{"formula": "Ga₂In₂N₃As", "sg": "P3m1", "xc": "LDA", "N(E) within ~0.4 eV of EF [states/eV per atom]": 0.082}
{"formula": "ZnMg₃SeSTe₂", "sg": "Pm", "case": "superlattice with a 2 + 2 repeat", "xc": "r2SCAN", "formation enthalpy [eV atom⁻¹]": -1.12}
{"formula": "MnSeTe", "case": "sheet, two layers, parallel, Se over Se", "xc": "HSE06", "calculated band-gap energy [eV]": 0.00}
{"formula": "Fe₃Mo", "sg": "Cmcm", "xc": "PBEsol", "cell volume per atom [Å³/atom]": 11.9}
{"formula": "Cr6CoRh", "sg": "Pm-3", "case": "1 + 1 superlattice", "xc": "r2SCAN", "cell volume per atom [Å³/atom]": 11.7}
{"formula": "BaAu2AlGa", "sg": "Pmm2", "case": "1 + 1 superlattice", "xc": "HSE06", "remark": "doubtful: it includes the strain energy of another functional's geometry", "formation enthalpy [eV atom⁻¹]": -0.58}
{"formula": "Fe₂NbMg", "sg": "Fm-3m", "xc": "HSE06", "N(E) within ~0.4 eV of EF [states/eV per atom]": 0.449, "spin polarisation of the electronic states near the Fermi level [%]": -14.24, "maximum site-projected spin moment [μB]": 3.393}
{"formula": "LaSCl", "sg": "P4/nmm", "xc": "r2SCAN", "formation enthalpy [eV atom⁻¹]": -2.59}
{"formula": "TaMgCaN₃", "sg": "C2", "xc": "PET-MAD-S 1.6 (machine-learned potential)", "bulk modulus [GPa]": 133}
{"formula": "InScAg₂S₄", "sg": "I-4", "case": "superlattice with a 1 + 1 repeat", "xc": "PBEsol", "cell volume per atom [Å³/atom]": 23.5}
{"formula": "ZrSeS", "sg": "P2/m", "xc": "rev-vdW-DF2", "electron effective mass m* [m0]": 0.41}
{"formula": "ZrHfSSe₃", "sg": "Pm", "xc": "r2SCAN+D3(BJ)", "mean separation ⟨d⟩ between hafnium and its 6 closest neighbors [angstrom]": 2.641}
{"formula": "Ag₂CaSrAsP", "sg": "P3m1", "case": "superlattice with a 1 + 1 repeat", "xc": "AM05", "calculated band-gap energy [eV]": 0.00}
{"formula": "AgRbC₂", "sg": "P4₂/mmc", "xc": "HSE06", "electron effective mass m* [m0]": 0.45}
{"formula": "Y₂Si₃Ge₃", "sg": "C2/m", "case": "superlattice with a 2 + 2 repeat", "xc": "HISS", "N(E) within ~0.4 eV of EF [states/eV per atom]": 0.263}
{"formula": "Ca₂LiNaCl₆", "sg": "R3", "case": "superlattice with a 1 + 1 repeat", "xc": "HSE06", "cell volume per atom [Å³/atom]": 25.2}